Computed values

- monoclinic CaMgO4 (space group P21/c), (001)-oriented surface, thickness t = 10.3 Å: PBE electron affinity 1.2 eV
- tetragonal ZrGeO4 (space group I-4m2), (100)-oriented surface, thickness t = 7.7 Å: PBE electron affinity 4.0 eV
- triclinic Pb2SeTe (space group P-1), (001)-oriented surface, thickness t = 7.3 Å: r²SCAN electron affinity 3.7 eV
- tetragonal MgSn3O4 (space group I4mm), 2D sheet, N = 2 layers: vdW-DF-C09 (remark: doubtful) electron affinity 3.3 eV
- 3R-WS2, 2D sheet, N = 3 layers: r2SCAN+D3(BJ) (remark: doubtful) electron affinity 4.0 eV
- cubic SrF2, (111)-oriented surface, thickness t = 16.6 Å: WC electron affinity 1.2 eV
- zinc-blende CdTe (space group F-43m), (110) surface, 6.8 Å film: r²SCAN electron affinity 3.6 eV [measured: CdTe (zinc blende, F-43m): electron affinity = 4.28 eV (300 K)]
- tetradymite-type Sb2SeTe2 (space group R-3m), 2D sheet, 1 ML: revPBE+D3 electron affinity 4.1 eV